Simulation summary

According to r2SCAN, FeRbS$_4$V (I$\bar{4}$) has a volume of 26.0 Å³ per atom.

At the r²SCAN+rVV10 level, Ni3Si2O5(OH)4 (P31m) shows a volume of 9.6 Å³ per atom.